Computed values

rhombohedral LaAlO3 (R-3c), interstitial Br, in the lowest form on its migration path
functional: HSE06
remark: rough, as the host's stress is far from linear; a rival form or path lies close; depends on the cell's size; not checked against measurements
lowest principal value of the elastic dipole tensor for q = +1, EF = E_VBM (positive = expansive): 32.1 eV
elastic dipole P_mid (intermediate eigenvalue, positive for outward expansion of the crystal), charge +1, EF = VBM: 38.3 eV
largest principal elastic dipole component, q = +1, Fermi level referenced to and set at the VBM (positive sign for lattice dilation): 54.7 eV

amorphous In-Zn oxide (In:Zn = 1:3), O atom (bonded to 1 In and 3 Zn; 3.80 Å from the defect) at an O vacancy (charge 0; the missing O was bonded to 2 In and 1 Zn; nearest metals Zn at 1.2 Å, In at 1.9 Å, In at 2.1 Å, Zn at 3.2 Å and Zn at 3.4 Å)
functional: LAK on r2SCAN geometries
remark: such values missed their lab check; a learned potential made the glass; the sign means little, as η is near 1
¹⁷O QCC (C_Q): -1.39 MHz

V_O in low-density a-InGaZnO4 (5.53 g/cm³), 168-atom model no. 4
functional: HISS + transition-state theory with r2SCAN prefactors
remark: a learned potential made the glass; not checked against measurements; corrected for the glass's own relaxation
log10 of the diffusion prefactor in cm²/s (charge +2, 100 to 400 °C): -0.5

solution-phase reaction HF + Si(OH)3(OSiF(OH)2) → SiF(OH)3 + SiF(OH)3 (solvent: water), undissociated solutes at 1 mol L⁻¹ in pure water, no explicit solvent molecules
functional: LC-ωPBE-D3(BJ)/SMD//B3LYP-D4
remark: checked against only a few measurements; the continuum hydrates HF too weakly
ΔrG(25 °C): -29.4 kJ/mol

Ga-Zn-O in the amorphous phase (Ga:Zn at. ratio 2:1), Ga atom (bonded to 4 O; 3.90 Å from the defect) at interstitial H (charge -1; as H on metal; nearest metals Ga at 1.5 Å, Ga at 3.3 Å, Zn at 3.3 Å, Ga at 3.3 Å and Ga at 3.4 Å)
functional: r2SCAN
remark: not checked against measurements; a learned potential made the glass; usually not the lowest form at this charge; includes a lasting rearrangement of the glass; without the cell's charged background, about 0.2 eV higher per unit of positive charge; with the core hole its sign may differ
initial-state Ga 1s core-level shift (CLS) from the mean Ga binding energy in the defect-free film: -0.32 eV
initial-state chemical shift of the Ga 1s XPS binding energy from the same atom's defect-free value: -0.39 eV

single tantalum solute atom on a substitutional site 4.4 Å below the (10-11) surface of ruthenium
functional: BEEF-vdW on rescaled rev-vdW-DF2 geometries
remark: the same calculation in rev-vdW-DF2 missed its lab check on pure metals
substitution energy of Ta for Ru relative to bulk Ta and bulk Ru: -0.79 eV

the reaction RuO3* → RuO2* + O* on Al/Ru-terminated RuAl(110)
functional: harmonic transition-state theory on optB88-vdW//rev-vdW-DF2
remark: the same calculation in rev-vdW-DF2 missed its lab check on barriers; the barrier may be far too high, as the top wasn't joined to the reactant; no saddle, as the path falls straight to the products
log10 of the forward rate constant in s⁻¹ at 200 °C: 8.6
log10 of the forward rate constant in s⁻¹ at 300 °C: 9.2
log10 of the forward rate constant in s⁻¹ at 400 °C: 9.7
log10 of the reverse reaction rate per site in s⁻¹ at unit coverages and 300 °C: 3.7
log₁₀ of the surface reaction probability per collision from the gas phase at 300 °C: 0.0

monoclinic HfO2, complex formed by a La substitutional on Hf and a Nb substitutional on Hf (LaHf–NbHf), most stable geometry for each charge state
functional: DD-r2SCAN
remark: the supercell may bias an open shell's anisotropy; not checked against measurements
∂E^f/∂ε_biax, (001) plane, tensile ε > 0, q = -1, EF = VBM: -274 meV/%
∂E_form/∂ε for [100] uniaxial loading with free lateral relaxation, tensile strain positive, charge -1, Fermi energy at the VBM: -121 meV/%

β-Ga2O3(010) (clean, reconstructed surface), recoil ejection of Ga from the surface, kicked atom Ga (4 Ga-O bonds to the surface, height 0.29 Å below the highest atom), launched at 25° to the outward surface normal, azimuth random among open directions, cell area 1.37 nm², 0 K
functional: PBEsol on r2SCAN geometries
remark: not checked against measurements
rigid dissociation energy for loss of neutral Ga (no atoms relaxed): 11.76 eV

Al2O3/GaN(0001) interface, Ga atom (bonded to 2 N at 1.92 to 1.95 Å and 2 O at 1.93 to 1.97 Å; 1.8 Å from the defect's centre; 0.9 Å into the GaN from the interface at the Ga face (0001) of GaN) at an N vacancy (charge +3; 1.5 Å into the GaN from the interface at the Ga face (0001) of GaN) in a stack
functional: HSE06
remark: one small model of the interface; the glass has partly ordered; includes a wider rearrangement of the stack; atoms move off their sites
Ga IAO charge (ground state): 1.00 e

hexagonal La2O3 (P-3m1, trigonal), complex formed by a F substitutional on O and a Ge substitutional on La (FO–GeLa), charge -1, spin 1/2, on the O site with 4 La at a mean 2.39 Å, about C1 symmetry, nucleus: La with 7 O at 2.34 to 3.10 Å, 3.72 Å from the atom with the most spin
functional: r2SCAN on HSE06 geometries
remark: this charge is never the stable one; the isotropic part lacks core polarization
¹³⁹La isotropic hyperfine coupling constant: 10.3 MHz
anisotropic HF constant b of ¹³⁹La (defined by A∥ = a + 2b): 3.52 MHz

near-interfacial F_i defect in an a-HfO2/a-InGaZn4O7 stack, z = 0.4 Å into a-InGaZn4O7 (z = 0 at interface 2), nearest bonded atoms 2 Hf at q = +1 and 1 Hf at q = -1
functional: r2SCAN
remark: one site in one model; the glass itself may hold the carrier; includes a wider rearrangement of the stack; involves a charge at which the stack's own anions bond to each other; the defect moves or rebonds away from this site; its depth differs with its charge; the same calculation in HSE06 missed its lab check
thermodynamic charge-state transition energy (+1/-1) measured from the valence band top of amorphous InGaZn4O7: 0.78 eV

one Ar atom on free-standing graphene with a divacancy rebuilt as three pentagons and three heptagons
functional: r2SCAN+rVV10
remark: r2SCAN+rVV10 missed its lab check on the few such cases measured
physisorption energy E_phys (negative if exothermic): -0.103 eV

addition reaction RuOF4 + HBr → Ru(OH)BrF4 in the gas phase
functional: transition-state theory with Eckart tunneling on ωB97M-V//ωB97X-D3(BJ)
remark: not checked against measurements; spin-contaminated; part of the path wasn't followed, so the barrier may be higher; needs a change of spin, so may be far slower; another path, which needs no crossing of spins, may set the rate; a far lower saddle may exist; may be far slower at low pressure
log10(k∞/cm³ molecule⁻¹ s⁻¹) at 100 °C on the triplet surface: -29.4
log10(k∞/cm³ molecule⁻¹ s⁻¹) at 200 °C on the triplet surface: -25.8
log10(k∞/cm³ molecule⁻¹ s⁻¹) at 300 °C on the triplet surface: -23.3
log10(k∞/cm³ molecule⁻¹ s⁻¹) at 400 °C on the triplet surface: -21.6

Al(CH3)2 adsorbed on Al-terminated θ-CuAl2(001) precovered with 6.8 I per nm², 1.46 nm² cell
functional: RPBE//rev-vdW-DF2
remark: the same calculation in rev-vdW-DF2 missed its lab check on clean surfaces
formation energy referenced to solid Al and gas-phase CH4 and H2: 1.01 eV

single Os adatom on Cl-terminated Si(111) (one Cl per surface Si atom)
functional: r2SCAN+rVV10
remark: may depend on the cell and k-mesh
shortest adatom–Si bond length at the saddle point of the hop with the lowest activation energy: 2.23 Å
transition-state height above the clean surface's topmost atom, for the lowest-barrier hop: -1.27 Å
magnitude of the adatom's Hirshfeld spin moment at the transition state of the lowest-barrier hop: 0.63 μB

(0001) face of alpha-phase Al2O3, hydroxylated to 5.1 terminally bound and 5.1 bridge-bonded OH per nm², surface Al atom (bonded to 4 O, and to Br of the adsorbate; 1.6 Å below the adsorbate-free surface's top heavy atom) beside reacted HBr (split into Br (on Al) and H (on O)), coverage 0.73 × 10¹⁴ cm⁻²
functional: r2SCAN ΔSCF on r2SCAN+rVV10 geometries
remark: its lab check passed, but had no case like this; other products may be lower
Al 2p3/2 binding energy shift relative to the substrate peak: 0.53 eV
initial-state term of ΔEB(Al 2p3/2) relative to the substrate line: 0.39 eV
final-state contribution to the Al 2p3/2 core-level shift relative to the substrate peak: 0.14 eV

Si dangling bond back-bonded to three O atoms near the interface of SiO2 on Si0.75Ge0.25(001) strained to Si, 3.6 Å into the amorphous SiO2 from interface 2, total charge 0, reaction: Si• + NH3 → Si-NH2 + H
functional: HSE06 + transition-state theory with a kT/h prefactor
remark: one path at one site in one model; the bonds that change differ from those named; more than one step, with one saddle converged; the products have a lower arrangement; not checked against measurements
log10 k_−1 (k_−1 in s⁻¹, reverse step, ZPE-corrected) at 125 °C: 9.9
log10 k_−1 (k_−1 in s⁻¹, reverse step, ZPE-corrected) at 400 °C: 11.4

Mg-Ti co-doped h-BN-like GaN (8.33% Mg, 8.33% Ti of cation sites), constrained to be planar, +2% biaxial strain relative to the wurtzite phase's (0001) plane, one Ga40Mg4Ti4N48 SQS cell
functional: HSE06 on r2SCAN+rVV10 geometries
remark: not checked against measurements
energy above the wurtzite film: 365.0 meV per formula unit

Ir(EtCp)(chd) adsorbed on Ir(211) precovered with 7.7 NH per nm², 1.82 nm² cell, chd: 1,3-cyclohexadiene
functional: RPBE//rev-vdW-DF2
remark: the same calculation in rev-vdW-DF2 missed its lab check on clean surfaces; an adsorbate's ring lies on the surface, and has nearly left its metal; it binds differently on the clean surface
E_ads − E_ads(clean surface), positive if weaker: 3.95 eV

amorphous indium gallium zinc oxide with an atomic ratio of In:Ga:Zn = 2:1:2, Ga atom (neighbours O at 1.79, 1.82, 1.84 and 1.90 Å; nearest metal In at 2.83 Å; 2.52 Å from the defect) at an O vacancy (charge +2; the missing O was bonded to 2 In, 1 Ga and 1 Zn; nearest metals Zn at 2.0 Å, Ga at 2.5 Å, In at 2.6 Å, In at 2.7 Å and Ga at 2.8 Å)
functional: r2SCAN
remark: not checked against measurements; a learned potential made the glass; without the cell's charged background, about 0.2 eV higher per unit of positive charge; with the core hole its sign may differ
initial-state Ga 1s core-level shift (CLS) from the mean Ga binding energy in the defect-free film: 0.21 eV
initial-state chemical shift of the Ga 1s XPS binding energy from the same atom's defect-free value: 0.50 eV

Ga-Zn-O in the amorphous phase (Ga:Zn at. ratio 1:1), Ga atom (bonded to 5 O; 3.79 Å from the defect) at an O vacancy with one H 4.0 Å away (charge -1; as H on metal; the missing O was bonded to 2 Ga and 2 Zn; the metals nearest to the vacant site are Ga at 1.3 Å, Zn at 1.8 Å, Zn at 2.1 Å, Zn at 3.2 Å and Zn at 3.4 Å)
functional: LAK on r2SCAN geometries
remark: such values missed their lab check; a learned potential made the glass; metals trap two of the electrons
⁷¹Ga quadrupole coupling C_Q (eQV_zz/h): 21.2 MHz

adsorbate-free Mo(110), C atom (bonded to H and 2 C, and to 3 Mo of the surface) of intact adsorbed Pt(MeCp)Me3, coverage 0.89 × 10¹⁴ cm⁻²
functional: r2SCAN ΔSCF on r2SCAN+rVV10 geometries
remark: not checked against measurements; partly dissociated, with a bond stretched by over 18%
initial-state part of the C 1s shift (relative to C bonded to H, 2 C and Pt in gaseous Pt(MeCp)Me3, 1.41, 1.43 and 2.33 Å from its heavy neighbours, after adding the adsorbate-free surface's work function): 1.36 eV

wurtzite AlN, complex formed by a Ge substitutional on Al and a missing N atom (GeAl–VN), net spin moment: 0 μB for charge 0, 1 μB for charge -1, metastable defect configuration for charge 0
functional: HSE06
remark: one charge is never the lowest (negative U); such energies were too low in their lab check
classical (Franck-Condon) emission energy for radiative electron capture at charge 0: 0.11 eV
vertical excitation energy from the defect level to the CBM, initial charge state -1: 1.66 eV
vertical photoluminescence energy for hole capture at charge -1: 3.94 eV
vertical photoionisation energy for hole release from charge state 0: 5.48 eV